DFT results

Calculations on the etch step (*Si)2SiF2 + H2O(g) → (*Si)SiF2(OH) + *SiH (H2O breaking the Si-Si back bond; once the site has reacted with 1 HF) on Si(111) with one H bonded to every outermost Si atom (1.15 nm² slab cell) with r2SCAN+rVV10 yield a length of the new Si-O bond in the product of 1.62 Å and a length of the new Si-H bond in the product of 1.48 Å.
Calculations on the reaction O-H* + SiPh(OMe)3 → O-SiPh(OMe)2* + MeOH (SiPh(OMe)3 = trimethoxy(phenyl)silane) on methylated amorphous SiO2 with 2.8 × 10¹⁴ Si-CH3/cm² and 1.4 × 10¹⁴ OH/cm² (SiOCH model) (in-plane cell area 1.45 nm²) with r2SCAN+rVV10 (remark: one patch of a glass that a learned potential made; the slab may have a lower form) yield a length of the new Si-O bond in the product of 1.62 Å.
With r2SCAN+rVV10, we obtain for the reaction O-H* + SiMe3(OMe) → O-SiMe3* + MeOH (first ligand exchange) on hydroxylated α-Al2O3(0001), with 15.3 bridging OH per nm² (1.37 nm² cell) a length of the new Si-O bond in the product of 1.71 Å.
With r2SCAN+rVV10, we obtain for the etch step (*N)3SiF + H2O(g) → (*N)2SiF(OH) + *NH (H2O breaking the Si-N back bond) on Si3N4 (amorphous, surface NH2: 4.3 nm⁻², surface NH: 4.3 nm⁻²) (site: Si, initial bonds: F 1.61 Å, N 1.74 Å, N 1.74 Å, N 1.75 Å, bond broken: 1.74 Å, cell area: 1.16 nm²) (remark: its edge-sharing tetrahedra may be unusually reactive; one patch of a glass that a learned potential made; one site of one small amorphous model; the surface is metastable, as it has a lower form) a length of the new Si-O bond in the product of 1.63 Å and a length of the new N-H bond in the product of 1.02 Å.